First-principles data

We ran HSE06 on r²SCAN geometries on an O atom (bonded to 2 In and 2 Ga; 3.20 Å from the defect) at an O vacancy holding two H (charge 0; as two H on metals; the missing O was bonded to 2 In and 2 Ga; nearest metals In at 1.9 Å, Ga at 2.1 Å, In at 2.1 Å, Ga at 2.9 Å and Ga at 3.4 Å) in amorphous In-Ga-O with In:Ga = 2:1 (remark: such values missed their lab check; a learned potential made the glass; includes a lasting rearrangement of the glass) and found that its ¹⁷O quadrupolar coupling constant C_Q is -3.04 MHz.
We ran LAK on r²SCAN geometries on an O atom (bonded to 1 In and 2 Zn at 1.91 to 2.07 Å) in amorphous In-Ga-Zn oxide (In:Ga:Zn = 2:1:2) (defect-free, quenched sample 7) (remark: such values missed their lab check; a learned potential made the glass) and found that its ¹⁷O quadrupolar coupling constant C_Q is 4.67 MHz.
We ran LAK on r²SCAN geometries on an O atom (bonded to 3 Zn; 3.53 Å from the defect) at an O vacancy (charge +2; the missing O was bonded to 1 Ga and 3 Zn; nearest metals Zn at 2.3 Å, Zn at 2.8 Å, Zn at 3.3 Å, Zn at 3.3 Å and Zn at 3.6 Å) in amorphous Ga-Zn-O with Ga:Zn = 1:2 (remark: such values missed their lab check; a learned potential made the glass; includes a lasting rearrangement of the glass) and found that its ¹⁷O quadrupolar coupling constant C_Q is 5.29 MHz.
When an O atom (bonded to 2 In and 1 Zn at 1.90 to 2.07 Å) in amorphous In-Zn-O with In:Zn = 2:1 (defect-free, quenched sample 5) is calculated with r²SCAN with semicore states (remark: such values missed their lab check; a learned potential made the glass), the ¹⁷O quadrupolar coupling constant C_Q is 5.67 MHz.
We ran LAK on r²SCAN geometries on an O atom (bonded to 2 In and 3 Zn; 3.73 Å from the defect) at two interstitial H from a split H2 (charge 0; as one H on metal and a hydroxyl; the metals nearest to either H are Zn at 1.6 Å, Zn at 2.4 Å, Zn at 2.4 Å, Zn at 2.5 Å and In at 2.6 Å) in amorphous In-Zn-O with In:Zn = 1:2 (remark: such values missed their lab check; a learned potential made the glass) and found that its ¹⁷O quadrupolar coupling constant C_Q is -1.84 MHz.
When an O atom (bonded to 2 In, 1 Ga and 1 Zn; 3.26 Å from the defect) at an O vacancy holding one H (charge +1; as H on metal; the missing O was bonded to 3 In and 1 Ga; nearest metals In at 2.3 Å, In at 2.4 Å, Ga at 2.4 Å, In at 2.5 Å and Ga at 2.8 Å) in amorphous mixed oxide of indium, gallium and zinc in the atomic proportions 2:3:1 is calculated with HSE06 on r²SCAN geometries (remark: such values missed their lab check; a learned potential made the glass), the ¹⁷O quadrupolar coupling constant C_Q is -4.71 MHz.
We ran r²SCAN on an O atom (bonded to 4 Zn; 3.49 Å from the defect) at an O vacancy (charge 0; the missing O was bonded to 1 In and 3 Zn; nearest metals Zn at 1.5 Å, Zn at 2.0 Å, Zn at 2.4 Å, In at 2.5 Å and Zn at 3.1 Å) in amorphous In-Zn-O with In:Zn = 1:5 (remark: such values missed their lab check; a learned potential made the glass) and found that its ¹⁷O quadrupolar coupling constant C_Q is -2.20 MHz and its EFG asymmetry parameter η is 0.06.
When an O atom (bonded to 3 In; 2.96 Å from the defect) at interstitial H (charge -1; as H on metal; nearest metals In at 1.8 Å, In at 2.0 Å, Ga at 3.2 Å, Zn at 3.3 Å and Ga at 3.5 Å) in amorphous mixed oxide of indium, gallium and zinc in the atomic proportions 3:1:1 is calculated with HSE06 on r²SCAN geometries (remark: such values missed their lab check; a learned potential made the glass; usually not the lowest form at this charge), the ¹⁷O quadrupolar coupling constant C_Q is 6.25 MHz.